Calculated properties

Task: estimate the r²SCAN+rVV10 result for a 2-atom zinc cluster supported on monolayer PtSe₂ in the 1T phase (putative global minimum, unreacted with the surface) (remark: this method missed its lab check).
Answer: energy per atom to break the cluster up completely into isolated adatoms on the surface 0.14 eV, adatom detachment energy (one atom, final state an isolated adatom) 0.27 eV, energy per atom relative to the bulk metal 1.21 eV and mean adsorption energy per atom relative to free atoms (positive = exothermic) 0.47 eV

Q: What does r²SCAN+rVV10 give for the etch step (*Ge)(*GeH)2GeF + HF(g) + HF(g) → (*GeH)2GeF2 + *GeH + HF(g) (HF breaking the Ge-Ge back bond, with a second HF as the proton's relay) on hydrogen-terminated germanium (110) with one Ge-H bond per top-layer atom (simulation cell of 1.36 nm²) (remark: the relay never takes the proton)?
A: The change in zero-point energy from the adsorbed reactant to the transition state is -0.10 eV and the zero-point correction to the barrier measured from the separated reactants is 0.04 eV.

Task: estimate the optB86b-vdW result for a bilayer of GaSe-type Ga2SSe (Se-Ga-Ga-S from the bottom) on GaSe midway between AbbA BccB and AbbA CaaC stacking (stacking listed bottom to top, anions in uppercase, layers strained to a common in-plane lattice constant) (remark: not checked against measurements; sensitive to the choice of valence shells).
Answer: ΔE vs. AbbA BccB stacking 13.60 meV per unit cell and perpendicular distance between facing atomic planes of neighbouring layers 3.340 angstrom

Q: What does rev-vdW-DF2 give for the reaction CH3CH2CH2* → CH3CHCH2* + H* on Mo/Si-terminated tetragonal MoSi2(110) (remark: this method missed its lab check)?
A: The activation energy from the adsorbed reactant is 0.96 eV.

Task: estimate the DFT-PBEsol result for a CuInP₂S₆-type monolayer of AgSbP₂S₆ (relaxed from a polar start) (remark: not checked against measurements; another form is lower than the polar one).
Answer: valence band maximum with respect to the top-surface vacuum level -5.767 eV and conduction-band minimum (CBM) measured from the upper-surface vacuum level -4.115 eV

Task: estimate the r²SCAN+rVV10 result for an individual W adatom on Ta(110) at +1.5% (tensile) in-plane biaxial strain.
Answer: d_min(adatom–Ta) at the lowest-energy adsorption site 2.49 angstrom, height above the topmost atom of the clean surface at the most stable adsorption site 1.64 angstrom, Bader charge in the most favourable adsorption site -0.70 e and adatom spin moment magnitude (Hirshfeld) at the preferred adsorption site 0.00 μ_B

Task: estimate the DFT-HSE06 result for a defect pair of La incorporated on the Zr sublattice and N incorporated on the O sublattice (LaZr–NO) in zircon (ZrSiO₄) (charge 0, spin 1, about Cs symmetry, nucleus: N with 1 Si at 1.79 Å, 1 Zr at 2.29 Å and 1 La at 2.67 Å, part of the defect and with the most spin) (remark: the ground state is unsure).
Answer: nitrogen-14 hyperfine interaction tensor eigenvalue closest to zero -20.7 MHz, principal component of A(¹⁴N) with the second-largest magnitude 40.9 MHz, largest-magnitude principal value of the ¹⁴N hyperfine tensor 42.9 MHz and core contribution to A_iso(¹⁴N) -41.4 MHz

Task: estimate the binary-encounter-Bethe (BEB) theory on Hartree-Fock orbitals with an ωB97M-V threshold result for gaseous GaMe2(hmds) (name: (bis(trimethylsilyl)amido)dimethylgallium) (remark: not checked against measurements).
Answer: electron collisional ionisation rate coefficient in a Maxwellian plasma with kT_e = 2 eV 7e-16 m³/s, electron collisional ionisation rate coefficient in a Maxwellian plasma with kT_e = 3 eV 5.8e-15 m³/s, electron collisional ionisation rate coefficient in a Maxwellian plasma with kT_e = 5 eV 4.1e-14 m³/s and electron collisional ionisation rate coefficient in a Maxwellian plasma with kT_e = 10 eV 2.2e-13 m³/s